| formula | space group | case | method | remark | result |
|---|---|---|---|---|---|
| Ga6PSb5 | No. 47 | - | WC | doubtful: it includes the strain energy of another functional's geometry | ΔHf 0.13 eV/atom |
| BaCoSeSO8 | No. 8 | parallel spin configuration | HSE | - | net spin moment 0.25 μB/atom |
| aluminum fluoride (Al2F3) | No. 12 | - | AM05 | - | ΔHf -2.35 eV/atom |
| Al4PNSb2 | I-42m | - | r²SCAN | - | atomic volume 20.9 Å^3/atom |